DFT results

TaNbVN$_{3}$ (Amm2), neutral vanadium-on-Ta antisite, 30-site supercell, all Δμ = 0 relative to the elemental phases by DFT-r2SCAN (remark: doubtful: it includes the strain energy of another functional's geometry) -> energy of formation 0.18 eV
ZrTiN2 (Pmmn) by DFT-PBEsol -> density of states N(E) averaged over approximately E$_{F}$ ± 0.2 eV 0.375 states/eV per atom